Computed values

Sr2BiAlS5 (Cmc21) by r2SCAN shifted to the HSE06 gap → refractive index at long wavelengths 2.47, electronic permittivity 6.12, refractive index at 589 nm 2.64, birefringence at long wavelengths 0.060, birefringence at 589 nm 0.078, Abbe number 11
Sc₅SnSe₄ (I4/m) by r²SCAN → reflectance (450 nm) 36 %, reflectance (550 nm) 39 %, reflectance (633 nm) 36 %, reflectance (650 nm) 35 %
C6H4Br2O (P21/c) by r2SCAN+rVV10 → energy above hull 237 meV/atom, cohesive energy 4.85 eV/atom, density 2.50 g/cm³
PdSn(BO₃)₂ (P1̄) by r²SCAN → electrons per atom (filled shells, Pd 4d) 8.6, band centre from the valence band top (filled shells, Pd 4d) -1.57 eV, electrons per atom (filled shells, Sn 5s) 0.7, band centre from the valence band top (filled shells, Sn 5s) -8.81 eV, electrons per atom (filled shells, Sn 5p) 0.9, band centre from the valence band top (filled shells, Sn 5p) -6.39 eV